Calculated properties

compound, symmetry, method, remark, highest zone-center phonon [cm⁻¹]
VReB4, No. 187, PBEsol, without LO-TO splitting, 781
Fe2CoNi, No. 123, PBE, without LO-TO splitting, 249
WTiSi2, No. 44, MACE-MPA-0 (machine-learned potential), without LO-TO splitting, 281
GaAlPSb, No. 156, PBEsol, without LO-TO splitting, 416
Ba2LaSbO6, No. 12, MACE-MPA-0 (machine-learned potential), without LO-TO splitting, 682
Zn5Se2Te3, R3m, Stillinger-Weber (force field), without LO-TO splitting, 317
Au5CuSn6, No. 164, SevenNet-l3i5 (machine-learned potential), without LO-TO splitting, 166
Ag3Al4, R3m, MACE-MPA-0 (machine-learned potential), without LO-TO splitting, 258
MoReS3Se, No. 6, rVV10, without LO-TO splitting, 378
zinc silicon nitride, No. 160, PET-MAD-S 1.6 (machine-learned potential), without LO-TO splitting, 1014
CoAl5, No. 10, PBEsol, without LO-TO splitting, 413
Sc3In2N5, No. 139, PET-MAD-S 1.6 (machine-learned potential), without LO-TO splitting, 631
HfZrN2I2, No. 160, PBE+D3(BJ), without LO-TO splitting, 596
VWN2, No. 44, PBE, without LO-TO splitting, 634
CoNiCu2Al6, No. 156, PET-OMat-S (machine-learned potential), without LO-TO splitting, 364
MnFeSe2, P-3m1, PBE, without LO-TO splitting, 220